Calculated properties

C5Nb4V (space group C2/m) by HSE06 => density of states within about 0.4 eV of the Fermi energy 0.303 states/eV per atom
L21 Co2FeGa, Ni_{Co}, 1 out of 16 by SOGGA => density of states within about 0.4 eV of the Fermi energy 0.583 states/eV per atom, spin polarization around the Fermi energy -30.72 %, net spin magnetic moment per cell 40.44 μB, highest spin moment of any atom 2.747 μB